Computed values

When MoSi2 (Fm-3m, #225) is calculated with DFT (PBEsol), the density ρ is 5.181 g/cm^3, the ⟨dNN⟩ is 2.511 Å, the a-axis lattice constant is 5.799 Å and the smallest separation between any molybdenum atom and another atom is 2.511 Å. Experiment gives MoSi2 (I4/mmm) a density of 6.29 g/cm³ (X-ray density).
We ran DFT (PBEsol) on SnWTe8 (P422, #89) and found that its density ρ is 6.760 g/cm^3, its ⟨dNN⟩ is 2.853 Å, its a-axis lattice constant is 6.448 Å, its cell parameter along the c axis is 7.817 Å and its mean Sn-site bond distance (CN = 8) is 3.200 Å.
When PdPtTe4O10 (P-1, #2) is calculated with rVV10, the density ρ is 6.612 g/cm^3, the ⟨dNN⟩ is 1.958 Å, the a-axis lattice constant is 5.573 Å, the b-axis lattice constant is 6.822 Å, the cell parameter along the c axis is 7.495 Å and the mean Te-site bond distance (CN = 3) is 1.948 Å.
We ran DFT (PBE) on TiGe (P63/mmc) and found that its density ρ is 5.534 g/cm^3, its ⟨dNN⟩ is 2.630 Å, its a-axis lattice constant is 3.598 Å, its cell parameter along the c axis is 6.451 Å and its mean Ti-site bond distance (CN = 6) is 2.630 Å. Measurements on TiGe (orthorhombic, Pmm2) find a density of 5.86 g/cm³.